Q: What does DFT (r2SCAN) give for La2Sn2O7 in Fd-3m (temperature: 300)?
A: The lattice contribution to the thermal conductivity at room temperature, maximized over direction (Boltzmann equation, r2SCAN functional) is 7.06 W/m-K, the κL (avg., isotopically pure, 300 K, r2SCAN-BTE) is 7.11 W/m-K, the r2SCAN BTE 4ph share of heat-carrying phonon scattering at room temperature is 5.0 %, the Λ at κ_cum/κL = 0.5 (r2SCAN phonon BTE, 300 K) is 107.9 nm, the lattice contribution to the thermal conductivity along a at room temperature (Boltzmann transport, r2SCAN functional) is 7.06 W/m-K and the r2SCAN lattice thermal conductivity κL in the b direction at room temperature from the phonon Boltzmann equation is 7.06 W/m-K.